Relaxed structures from a DFT study of these cases:
- an N dangling bond (backed by two Ga and one Al) with S in place of the N near the interface of SiO2 on the polar faces of Al0.25Ga0.75N
- an N dangling bond (backed by two Ga and one Al) near the interface of SiO2 on the polar faces of Al0.25Ga0.75N

They can include metastable forms and reference structures, such as a clean host or a free molecule. Learned potentials proposed many of the starting structures, and made any amorphous part.

A periodic cell (Al20Ga59H5N74O73SSi33, charge +4), relaxed in r2SCAN:
265
Lattice="11.4786 0 0 -0.4415 11.4701 0 0.8757 -0.6175 24.9292" pbc="T T T"
S 1.061 3.393 0.4
N 2.318 8.8 0.443
N 8.494 7.175 0.482
N 4.629 11.051 0.593
N 9.373 4.162 0.693
N 6.239 4.892 0.745
N 3.327 5.735 0.713
N 0.149 6.48 0.702
N 5.434 7.935 0.677
N 10.756 9.562 0.847
N 7.776 10.308 0.844
N 1.895 0.365 0.852
N 10.362 1.086 0.926
N 7.251 1.886 0.867
N 4.195 2.662 0.955
Ga 10.277 7.732 1.222
Ga 4.101 9.285 1.215
Ga 3.749 0.827 1.309
Ga 8.017 5.419 1.253
Ga 1.927 7.02 1.268
Ga 7.22 8.507 1.302
Al 1.067 10.022 1.263
Ga 6.798 0.072 1.353
Ga 9.035 2.379 1.392
Ga 2.931 3.997 1.448
Ga 11.066 4.787 1.357
Al 5.041 6.193 1.376
Al 9.469 10.821 1.438
Al 0.578 1.506 1.492
Ga 5.958 3.158 1.497
N 10.285 7.716 3.217
N 4.119 9.218 3.225
N 1.113 9.971 3.2
N 6.786 0.079 3.311
N 3.735 0.843 3.291
N 0.634 1.62 3.344
N 11.181 4.691 3.296
N 8.047 5.444 3.251
N 5.021 6.215 3.281
N 1.984 7.002 3.262
N 7.172 8.475 3.261
N 9.452 10.784 3.321
N 8.994 2.394 3.354
N 5.931 3.198 3.415
N 2.836 3.988 3.37
Ga 1.973 0.301 3.888
Ga 10.325 1.106 3.944
Ga 4.148 2.633 3.949
Ga 1.051 3.425 3.922
Ga 9.394 4.2 3.924
Al 6.329 4.971 3.924
Al 3.281 5.751 3.916
Ga 0.182 6.492 3.88
Ga 8.527 7.22 3.894
Al 5.437 7.984 3.87
Al 2.398 8.752 3.884
Ga 10.799 9.494 3.863
Ga 7.669 10.259 3.919
Ga 4.585 11.006 3.919
Ga 7.224 1.86 3.966
N 1.951 0.336 5.84
N 6.339 4.969 5.825
N 3.246 5.753 5.821
N 5.429 8.023 5.788
N 2.415 8.737 5.82
N 10.79 9.511 5.823
N 10.334 1.106 5.885
N 7.21 1.833 5.911
N 4.131 2.643 5.893
N 1.012 3.44 5.87
N 9.459 4.208 5.881
N 0.199 6.452 5.86
N 8.54 7.243 5.858
N 7.641 10.302 5.886
N 4.612 11.004 5.892
Ga 2.801 3.956 6.449
Al 11.203 4.698 6.447
Al 1.944 6.985 6.426
Al 6.777 0.079 6.487
Ga 3.719 0.834 6.485
Ga 0.635 1.622 6.474
Ga 8.992 2.393 6.461
Ga 5.914 3.182 6.488
Ga 8.09 5.463 6.511
Ga 5.025 6.247 6.506
Ga 10.317 7.742 6.463
Ga 7.184 8.501 6.499
Al 4.153 9.252 6.46
Ga 1.072 10.024 6.469
Ga 9.444 10.769 6.458
N 11.203 4.67 8.349
N 1.942 6.961 8.339
N 6.78 0.099 8.391
N 3.69 0.884 8.444
N 0.666 1.578 8.428
N 8.996 2.381 8.389
N 5.882 3.219 8.448
N 2.825 3.918 8.397
N 10.294 7.777 8.427
N 4.193 9.229 8.378
N 1.08 10.093 8.441
N 9.459 10.763 8.405
N 8.053 5.443 8.473
N 5.074 6.244 8.507
N 7.15 8.479 8.476
Al 4.136 2.668 8.942
Ga 0.145 6.467 8.945
Ga 2.399 8.762 8.943
Ga 10.332 1.096 8.99
Ga 7.221 1.899 9.03
Ga 1.055 3.386 9.029
Ga 9.433 4.167 9.015
Ga 3.29 5.687 9.031
Ga 7.679 10.279 9.02
Ga 4.574 11.037 9.04
Al 1.98 0.366 9.07
Al 6.33 4.945 9.132
Ga 8.532 7.238 9.099
Ga 10.806 9.54 9.104
Al 5.432 8.005 9.164
N 4.087 2.738 10.791
N 10.314 1.115 10.893
N 9.452 4.101 10.932
N 0.155 6.508 10.885
N 2.375 8.691 10.876
N 7.714 10.289 10.938
N 2.01 0.4 11.016
N 7.267 1.914 10.98
N 0.996 3.313 10.99
N 3.209 5.721 11.028
N 4.545 11.026 11.024
N 6.327 4.926 11.094
N 8.54 7.248 11.055
N 10.848 9.589 11.132
Al 1.89 6.967 11.224
N 5.355 8.079 11.158
Ga 6.794 0.113 11.532
Ga 11.209 4.679 11.524
Ga 3.822 1.004 11.554
Al 0.567 1.531 11.585
Al 9.025 2.364 11.58
Ga 5.834 3.082 11.595
Ga 2.763 3.904 11.62
Ga 1.217 10.071 11.648
Ga 9.436 10.838 11.615
Ga 8.144 5.41 11.658
Ga 10.329 7.748 11.721
Ga 7.21 8.549 11.712
Al 3.954 9.345 11.682
Ga 4.987 6.222 11.813
O 5.07 1.943 13.01
O 2.647 9.811 13.105
O 11.723 0.931 13.191
H 2.722 3.786 13.169
O 6.965 -0.061 13.295
O 9.343 2.144 13.262
O 11.406 5.14 13.257
H 10.418 7.85 13.282
O 8.722 5.195 13.354
O 7.547 8.923 13.468
O 5 5.999 13.621
O 9.097 11.042 13.742
Si 10.315 1.086 13.988
Si 7.507 10.416 14.075
Si 10.109 5.22 14.198
O 3.271 7.7 14.485
Si 5.196 2.266 14.63
O 6.384 3.396 14.725
Si 2.998 9.282 14.668
Si 4.118 6.369 14.929
O 4.407 10.023 14.87
O 3.71 2.747 15.063
O 10.085 6.576 15.116
O 10.177 4.017 15.248
O 2.96 5.243 15.183
O 10.635 1.467 15.516
O 5.566 1.009 15.553
O 6.905 10.49 15.578
O 1.155 3.24 15.696
Si 2.684 3.765 15.804
O 7.752 5.604 15.804
O 1.903 9.515 15.819
Si 5.344 10.907 15.855
Si 7.113 4.087 16.022
Si 11.078 2.954 16.052
O 4.989 6.618 16.305
Si 8.921 6.694 16.252
O 8.638 8.291 16.466
O 10.931 9.65 16.623
O 8.132 3.036 16.705
O 5.905 4.312 17.075
Si 0.97 9.376 17.163
Si 9.48 9.406 17.328
O 4.823 10.548 17.329
O 3.029 3.814 17.355
O 10.607 3.078 17.598
Si 5.568 5.798 17.629
O 8.633 10.767 17.594
O 9.449 6.186 17.693
O 1.063 7.912 17.892
Si 9.035 2.983 18.068
O 1.443 10.509 18.239
O 6.914 6.32 18.418
Si 3.136 4.624 18.734
O 4.391 5.656 18.716
O 9.859 8.905 18.825
Si 5.352 -0.461 18.88
Si 8.463 0.043 18.924
O 8.836 1.603 18.854
Si 8.41 5.8 18.888
O 8.535 4.189 19.039
O 1.821 5.534 18.954
O 6.887 -0.09 19.105
O 4.482 0.897 19.094
Si 1.37 7.057 19.261
Si 1.67 -0.384 19.755
O 3.387 3.432 19.782
O 4.447 9.744 19.803
O 2.074 1.173 19.927
Si 3.551 1.849 20.035
O 2.592 7.812 20.006
Si 9.931 9.839 20.164
O 8.639 10.79 20.24
O 11.176 10.857 20.172
O 8.888 6.509 20.253
O 11.565 6.887 20.257
Si 3.255 9.106 20.702
O 2.139 10.273 20.822
Si 10.171 7.131 21.027
O 10.014 8.72 21.311
O 4.271 1.867 21.488
O 5.875 -0.206 22.068
O 3.656 8.661 22.231
O 10.097 6.464 22.544
Si 5.202 1.167 22.562
O 6.134 8.644 23.148
O 5.349 4.165 23.218
O 1.564 7.291 23.224
O 6.387 1.978 23.339
O 11.459 4.291 23.276
O 2.766 4.743 23.305
O 1.547 0.75 23.371
O 10.205 1.895 23.432
O 8.79 4.089 23.354
O 7.401 6.226 23.397
O 4.71 6.595 23.51
Si 2.721 8.343 23.534
Ga 6.015 10.376 23.54
O 8.2 -0.555 23.579
O 8.688 8.319 23.566
O 10.335 10.313 23.624
O 4.148 0.579 23.715
Ga 7.041 3.782 23.715
Ga 1.179 5.568 23.652
Si 8.961 6.739 23.659
O 2.002 9.801 23.697
Ga 11.298 0.554 23.838
Si 10.208 3.451 23.791
Si 4.211 5.081 23.84
Si 6.169 7.239 23.827
Si 2.72 -0.113 24.006
Si 8.854 9.844 23.995
H 8.108 1.235 24.771
H 11.574 9.042 24.754
H 5.146 2.093 24.869

A periodic cell (Al20Ga59H5N74O73SSi33), relaxed in r2SCAN:
265
Lattice="11.4786 0 0 -0.4415 11.4701 0 0.8757 -0.6175 24.9292" pbc="T T T"
S 1.062 3.396 0.381
N 8.491 7.179 0.492
N 2.313 8.803 0.455
N 4.621 11.056 0.592
N 9.369 4.167 0.689
N 3.32 5.741 0.712
N 0.148 6.479 0.706
N 5.434 7.94 0.69
N 6.233 4.892 0.751
N 10.752 9.568 0.841
N 7.773 10.317 0.846
N 1.878 0.373 0.85
N 10.36 1.099 0.921
N 7.245 1.893 0.87
N 4.19 2.672 0.969
Ga 10.283 7.731 1.233
Ga 4.095 9.292 1.222
Ga 3.738 0.837 1.304
Ga 8.012 5.415 1.258
Ga 1.922 7.019 1.275
Ga 7.22 8.515 1.314
Al 1.062 10.03 1.265
Ga 6.789 0.08 1.355
Ga 9.029 2.386 1.4
Ga 2.913 4.001 1.449
Ga 11.074 4.777 1.364
Al 5.033 6.19 1.377
Al 9.469 10.836 1.439
Al 0.572 1.53 1.496
Ga 5.951 3.162 1.512
N 10.276 7.722 3.217
N 4.111 9.223 3.228
N 1.106 9.973 3.197
N 6.778 0.087 3.307
N 3.727 0.848 3.286
N 0.629 1.624 3.338
N 8.983 2.402 3.349
N 11.167 4.694 3.293
N 8.036 5.451 3.25
N 5.012 6.22 3.282
N 1.977 7.006 3.265
N 7.163 8.483 3.265
N 9.445 10.79 3.314
N 5.923 3.204 3.424
N 2.828 3.997 3.37
Ga 1.962 0.31 3.891
Ga 10.319 1.116 3.945
Ga 1.038 3.432 3.925
Ga 9.387 4.206 3.935
Al 6.323 4.978 3.93
Al 3.271 5.753 3.921
Ga 0.168 6.489 3.885
Ga 8.519 7.223 3.902
Al 5.429 7.989 3.874
Al 2.387 8.756 3.886
Ga 10.787 9.5 3.868
Ga 7.662 10.271 3.924
Ga 4.577 11.017 3.921
Ga 7.22 1.869 3.975
Ga 4.137 2.641 3.953
N 1.945 0.336 5.832
N 6.33 4.975 5.826
N 3.239 5.758 5.821
N 5.42 8.027 5.787
N 2.409 8.738 5.815
N 10.781 9.513 5.818
N 10.323 1.111 5.875
N 7.198 1.837 5.911
N 4.121 2.647 5.891
N 1 3.444 5.865
N 9.446 4.214 5.879
N 0.191 6.452 5.857
N 8.529 7.247 5.856
N 7.628 10.309 5.882
N 4.605 11.007 5.89
Al 1.932 6.984 6.429
Al 6.771 0.086 6.492
Ga 3.706 0.838 6.487
Ga 0.624 1.624 6.474
Ga 8.986 2.397 6.467
Ga 5.905 3.187 6.495
Ga 2.785 3.957 6.457
Al 11.19 4.695 6.455
Ga 8.085 5.465 6.526
Ga 5.017 6.248 6.513
Ga 10.309 7.744 6.468
Ga 7.181 8.506 6.506
Al 4.146 9.255 6.459
Ga 1.062 10.029 6.466
Ga 9.437 10.778 6.459
N 11.191 4.668 8.341
N 1.935 6.962 8.33
N 6.767 0.107 8.389
N 3.679 0.886 8.442
N 0.658 1.578 8.419
N 8.984 2.385 8.385
N 5.872 3.228 8.45
N 2.816 3.919 8.393
N 10.285 7.772 8.415
N 4.184 9.232 8.374
N 1.074 10.095 8.431
N 9.447 10.767 8.395
N 8.043 5.445 8.478
N 5.067 6.247 8.508
N 7.14 8.481 8.472
Al 4.123 2.677 8.947
Ga 0.126 6.463 8.95
Ga 2.387 8.759 8.929
Ga 10.318 1.103 8.982
Ga 7.214 1.909 9.033
Ga 1.038 3.391 9.043
Ga 9.425 4.166 9.026
Ga 3.279 5.684 9.039
Ga 7.666 10.282 9.012
Ga 4.567 11.043 9.037
Al 1.964 0.37 9.057
Al 6.327 4.951 9.142
Ga 8.523 7.242 9.114
Ga 10.787 9.538 9.087
Al 5.428 8.009 9.161
N 4.092 2.729 10.784
N 10.308 1.119 10.886
N 9.44 4.104 10.937
N 0.16 6.489 10.874
N 2.368 8.687 10.866
N 7.701 10.291 10.93
N 1.998 0.391 11.008
N 7.261 1.916 10.983
N 0.999 3.309 10.989
N 3.208 5.721 11.025
N 4.539 11.024 11.026
N 6.322 4.932 11.103
N 8.544 7.245 11.055
N 10.836 9.579 11.088
Al 1.881 6.953 11.199
N 5.349 8.08 11.154
Ga 6.8 0.114 11.531
Ga 3.811 1.005 11.52
Ga 11.205 4.673 11.529
Ga 9.441 10.832 11.548
Al 0.557 1.54 11.572
Al 9.027 2.369 11.565
Ga 5.825 3.083 11.585
Ga 1.187 10.054 11.591
Ga 2.755 3.892 11.661
Ga 8.168 5.408 11.668
Ga 7.225 8.54 11.697
Al 3.95 9.338 11.667
Ga 4.98 6.215 11.807
Ga 10.338 7.741 11.753
O 5.07 1.969 13.034
O 2.67 9.763 13.113
O 11.718 0.951 13.189
H 2.802 3.783 13.18
O 6.95 -0.064 13.302
O 9.313 2.129 13.258
O 11.397 5.138 13.268
H 10.546 7.855 13.266
O 8.7 5.256 13.383
O 7.529 8.912 13.466
O 4.986 6.03 13.633
O 9.092 11.033 13.751
Si 10.3 1.079 13.97
Si 7.505 10.407 14.052
Si 10.09 5.236 14.194
Si 5.205 2.272 14.644
O 3.267 7.698 14.6
Si 3.002 9.282 14.683
O 6.383 3.413 14.76
O 4.397 10.042 14.909
Si 4.132 6.361 14.961
O 3.731 2.719 15.141
O 10.155 3.998 15.225
O 2.989 5.234 15.248
O 10.102 6.55 15.179
O 10.627 1.455 15.506
O 5.611 1.018 15.567
O 6.92 10.474 15.572
O 1.152 3.235 15.686
Si 2.687 3.748 15.823
O 1.89 9.546 15.825
O 7.75 5.595 15.885
Si 5.373 10.916 15.859
Si 11.066 2.952 16.018
Si 7.118 4.08 16.057
O 5.031 6.599 16.331
Si 8.946 6.671 16.286
O 8.638 8.27 16.514
O 10.921 9.665 16.646
O 8.128 3.014 16.736
O 5.912 4.28 17.127
Si 0.965 9.39 17.167
Si 9.472 9.397 17.349
O 4.875 10.568 17.348
O 2.976 3.773 17.391
O 10.617 3.066 17.583
O 8.614 10.75 17.627
Si 5.573 5.774 17.657
O 9.457 6.181 17.744
O 1.056 7.922 17.896
Si 9.058 2.971 18.076
O 1.441 10.521 18.249
O 6.905 6.287 18.482
Si 3.119 4.606 18.747
O 4.372 5.639 18.721
O 9.871 8.911 18.847
Si 5.365 -0.458 18.903
O 8.869 1.593 18.875
Si 8.414 5.785 18.921
Si 8.468 0.041 18.958
O 1.808 5.531 18.961
O 4.484 0.893 19.116
O 8.561 4.171 19.063
O 6.895 -0.073 19.162
Si 1.365 7.057 19.263
Si 1.687 -0.382 19.774
O 3.384 3.433 19.814
O 4.447 9.722 19.782
O 2.096 1.171 19.964
O 2.593 7.808 19.992
Si 3.576 1.853 20.08
Si 9.949 9.841 20.185
O 11.188 10.866 20.183
O 8.886 6.503 20.285
O 11.56 6.885 20.259
O 8.653 10.786 20.268
Si 3.268 9.091 20.707
O 2.149 10.255 20.822
Si 10.174 7.126 21.051
O 10.036 8.718 21.323
O 4.329 1.893 21.505
O 5.771 -0.26 22.087
O 3.66 8.616 22.214
Si 5.233 1.158 22.598
O 10.092 6.464 22.558
O 5.352 4.191 23.226
O 1.543 7.316 23.241
O 6.161 8.649 23.157
O 1.536 0.711 23.325
O 11.442 4.319 23.266
O 2.773 4.798 23.268
O 6.436 1.93 23.374
O 10.225 1.914 23.405
O 8.767 4.08 23.368
O 7.403 6.251 23.401
O 4.699 6.63 23.541
Si 2.733 8.333 23.538
Ga 6.013 10.383 23.529
O 8.199 -0.553 23.576
O 8.722 8.33 23.571
O 10.328 10.333 23.615
Ga 7.013 3.709 23.725
Ga 1.186 5.574 23.673
Si 8.958 6.748 23.678
O 2.067 9.813 23.686
O 4.126 0.655 23.751
Si 10.204 3.465 23.792
Si 4.213 5.098 23.829
Si 6.168 7.25 23.84
Ga 11.304 0.571 23.855
Si 2.72 -0.092 24.002
Si 8.856 9.857 24.001
H 11.571 9.042 24.748
H 8.08 1.248 24.773
H 5.144 2.104 24.883

A periodic cell (Al20Ga59H5N74O73SSi33), relaxed in HSE06:
265
Lattice="11.4786 0 0 -0.4415 11.4701 0 0.8757 -0.6175 24.9292" pbc="T T T"
S 1.067 3.392 0.388
N 8.496 7.183 0.493
N 2.324 8.802 0.464
N 4.626 11.057 0.604
N 9.374 4.17 0.695
N 3.328 5.741 0.715
N 0.157 6.479 0.715
N 5.44 7.942 0.698
N 6.237 4.891 0.755
N 10.759 9.569 0.846
N 1.887 0.373 0.861
N 10.364 1.102 0.929
N 7.25 1.894 0.879
N 7.776 10.315 0.859
N 4.196 2.67 0.974
Ga 10.29 7.732 1.235
Ga 4.101 9.293 1.228
Ga 3.744 0.837 1.315
Ga 8.015 5.419 1.256
Ga 1.931 7.021 1.278
Ga 7.225 8.512 1.317
Al 1.07 10.029 1.266
Ga 6.794 0.082 1.361
Ga 9.033 2.39 1.405
Ga 2.923 4.001 1.449
Ga 11.079 4.778 1.367
Al 5.039 6.19 1.379
Al 9.476 10.837 1.44
Al 0.576 1.527 1.5
Ga 5.955 3.163 1.516
N 8.04 5.451 3.248
N 10.279 7.72 3.217
N 4.115 9.223 3.23
N 1.111 9.971 3.198
N 6.781 0.087 3.312
N 3.732 0.848 3.292
N 0.634 1.623 3.34
N 11.17 4.695 3.294
N 5.016 6.22 3.283
N 1.981 7.005 3.265
N 7.167 8.481 3.265
N 9.449 10.788 3.315
N 8.987 2.402 3.352
N 5.927 3.204 3.426
N 2.832 3.997 3.369
Ga 1.966 0.308 3.887
Ga 10.322 1.115 3.94
Ga 1.042 3.433 3.92
Ga 9.39 4.206 3.932
Al 6.328 4.977 3.927
Al 3.274 5.753 3.92
Ga 0.173 6.488 3.883
Ga 8.52 7.222 3.9
Al 5.432 7.988 3.872
Al 2.393 8.753 3.885
Ga 10.791 9.498 3.863
Ga 7.665 10.27 3.921
Ga 4.582 11.016 3.922
Ga 7.224 1.868 3.975
Ga 4.14 2.643 3.953
N 1.947 0.334 5.828
N 6.333 4.973 5.821
N 3.242 5.755 5.818
N 5.423 8.024 5.782
N 2.411 8.736 5.813
N 10.783 9.51 5.811
N 10.325 1.109 5.87
N 7.2 1.836 5.908
N 4.123 2.645 5.889
N 1.003 3.442 5.858
N 9.447 4.212 5.875
N 0.193 6.451 5.853
N 8.531 7.245 5.851
N 7.631 10.306 5.877
N 4.606 11.006 5.887
Ga 2.786 3.955 6.449
Al 11.193 4.692 6.446
Al 1.935 6.981 6.423
Ga 9.439 10.776 6.449
Al 6.773 0.084 6.485
Ga 3.708 0.837 6.481
Ga 0.626 1.622 6.464
Ga 8.989 2.395 6.46
Ga 5.905 3.186 6.488
Ga 8.087 5.463 6.518
Ga 5.02 6.247 6.504
Ga 10.31 7.743 6.46
Ga 7.182 8.505 6.498
Al 4.15 9.252 6.45
Ga 1.063 10.027 6.457
N 11.192 4.663 8.33
N 1.937 6.959 8.325
N 6.767 0.105 8.38
N 3.679 0.882 8.433
N 0.657 1.575 8.408
N 8.985 2.382 8.376
N 5.873 3.226 8.44
N 2.816 3.916 8.384
N 10.284 7.769 8.405
N 4.186 9.229 8.363
N 1.073 10.091 8.42
N 9.447 10.763 8.384
N 8.043 5.442 8.468
N 5.068 6.244 8.495
N 7.141 8.479 8.461
Al 4.123 2.675 8.934
Ga 0.124 6.459 8.932
Ga 2.39 8.759 8.912
Al 1.962 0.367 9.041
Ga 10.318 1.098 8.966
Ga 7.215 1.907 9.018
Ga 1.039 3.387 9.03
Ga 9.424 4.163 9.012
Ga 3.284 5.68 9.024
Ga 7.666 10.28 8.999
Ga 4.568 11.038 9.022
Al 6.327 4.949 9.134
Ga 8.521 7.238 9.102
Al 5.43 8.006 9.149
Ga 10.785 9.534 9.075
N 4.092 2.724 10.77
N 2.365 8.685 10.847
N 10.306 1.113 10.868
N 9.439 4.103 10.922
N 0.161 6.484 10.855
N 7.701 10.29 10.915
N 1.996 0.385 10.992
N 7.26 1.912 10.966
N 0.996 3.306 10.974
N 3.209 5.72 11.007
N 8.541 7.24 11.041
N 4.536 11.02 11.009
N 6.319 4.929 11.094
N 5.349 8.077 11.139
N 10.834 9.577 11.072
Al 1.882 6.95 11.162
Ga 6.799 0.11 11.512
Ga 3.806 0.997 11.485
Al 0.552 1.536 11.548
Al 9.028 2.366 11.541
Ga 11.203 4.67 11.515
Ga 9.439 10.83 11.535
Ga 5.825 3.079 11.57
Ga 2.753 3.889 11.64
Ga 1.183 10.047 11.564
Ga 8.166 5.404 11.656
Ga 10.339 7.735 11.732
Ga 7.224 8.54 11.678
Al 3.947 9.331 11.65
Ga 4.976 6.215 11.794
O 5.076 1.992 13.025
O 2.687 9.726 13.103
O 11.715 0.94 13.161
O 9.321 2.131 13.231
H 2.805 3.78 13.163
O 6.938 -0.071 13.28
O 11.381 5.146 13.25
H 10.549 7.846 13.25
O 8.695 5.25 13.37
O 7.529 8.919 13.444
O 4.973 6.053 13.62
O 9.082 11.041 13.716
Si 10.301 1.079 13.94
Si 7.499 10.41 14.028
Si 10.082 5.234 14.182
Si 5.203 2.274 14.636
O 3.27 7.694 14.644
Si 3.002 9.274 14.683
O 6.375 3.415 14.774
O 4.383 10.047 14.922
Si 4.135 6.353 14.962
O 3.729 2.709 15.139
O 10.166 3.998 15.212
O 2.996 5.22 15.229
O 10.086 6.545 15.169
O 5.611 1.016 15.548
O 10.633 1.455 15.473
O 6.919 10.477 15.548
O 1.156 3.226 15.678
Si 2.688 3.742 15.814
O 1.873 9.544 15.809
Si 5.376 10.92 15.85
O 7.746 5.583 15.888
Si 11.07 2.945 15.999
Si 7.118 4.071 16.066
O 5.039 6.564 16.331
Si 8.94 6.659 16.283
O 8.635 8.255 16.52
O 10.914 9.648 16.645
O 8.138 3.009 16.729
O 5.927 4.261 17.15
Si 0.961 9.383 17.157
Si 9.467 9.383 17.349
O 4.903 10.581 17.347
O 2.971 3.785 17.381
O 10.622 3.046 17.563
O 8.606 10.732 17.627
Si 5.581 5.754 17.664
O 9.455 6.167 17.737
O 1.064 7.921 17.897
Si 9.068 2.96 18.065
O 1.432 10.519 18.232
O 6.91 6.268 18.489
Si 3.12 4.6 18.743
O 4.378 5.626 18.723
O 9.87 8.906 18.846
Si 5.379 -0.462 18.904
O 8.874 1.582 18.86
Si 8.421 5.768 18.917
Si 8.473 0.032 18.956
O 1.814 5.528 18.966
O 4.497 0.886 19.12
O 8.578 4.157 19.057
O 6.904 -0.082 19.179
Si 1.371 7.055 19.261
Si 1.691 -0.392 19.758
O 3.383 3.418 19.798
O 4.453 9.718 19.777
O 2.106 1.157 19.952
O 2.604 7.8 19.984
Si 3.581 1.843 20.074
Si 9.955 9.836 20.179
O 11.197 10.852 20.177
O 8.9 6.486 20.275
O 11.568 6.89 20.26
O 8.669 10.79 20.264
Si 3.274 9.084 20.698
O 2.152 10.241 20.799
Si 10.176 7.123 21.044
O 10.031 8.713 21.315
O 4.326 1.889 21.502
O 5.78 -0.246 22.107
O 3.659 8.616 22.207
Si 5.228 1.167 22.604
O 10.084 6.473 22.555
O 5.374 4.234 23.215
O 6.158 8.655 23.177
O 1.539 0.7 23.346
O 11.442 4.335 23.28
O 2.788 4.791 23.283
O 1.567 7.311 23.259
O 10.241 1.925 23.413
O 6.415 1.953 23.382
O 8.773 4.084 23.382
O 7.405 6.261 23.41
Si 2.754 8.329 23.544
Ga 6.019 10.39 23.541
O 8.203 -0.55 23.601
O 4.692 6.649 23.56
O 8.72 8.336 23.581
O 10.327 10.335 23.643
Ga 7.017 3.719 23.727
Ga 1.203 5.57 23.683
Si 8.958 6.756 23.68
O 2.094 9.81 23.702
O 4.125 0.662 23.757
Si 10.211 3.473 23.801
Si 4.224 5.109 23.835
Ga 11.307 0.573 23.864
Si 6.171 7.255 23.852
Si 2.728 -0.094 24.016
Si 8.857 9.858 24.019
H 8.085 1.246 24.785
H 11.578 9.049 24.756
H 5.158 2.092 24.889
